DFT results

HSE06 predicts that an O vacancy in amorphous InGaZnO4 of low density (4.75 g/cm³) (Fermi level at the conduction band minimum, against ½O2) (remark: a learned potential made the glass; not checked against measurements) has a standard deviation over samples of the formation energy at the most stable site, charge +2 of 0.13 eV and a standard deviation over samples of the formation energy at the most stable site, charge 0 of 0.11 eV.